NbV2Rh3 in P4/mmm by r²SCAN => plasma frequency 5.25 eV, root-mean-square Fermi velocity 4.59 ×10⁵ m/s, ρλ 9.06 ×10⁻¹⁶ Ω m², ħω_p,min 3.64 eV, ħω_p (max) 5.90 eV, resistivity scaling figure of merit ρλ for the best axis 7.20 ×10⁻¹⁶ Ω m²
Y2CuGa in P2_1/m by r²SCAN => plasma frequency 2.23 eV, root-mean-square Fermi velocity 2.78 ×10⁵ m/s, ρλ 30.4 ×10⁻¹⁶ Ω m², ħω_p,min 1.81 eV, ħω_p (max) 2.45 eV, resistivity scaling figure of merit ρλ for the best axis 25.6 ×10⁻¹⁶ Ω m²